Within DFT (PBEsol), fct PtCo (110) (7.5 Å film) is found to have a work function φ of 5.2 eV.
WHfC (11-20) (space group P3m1, trigonal) (7.7 Å film) was studied in DFT (PBEsol), where its work function φ equals 3.6 eV.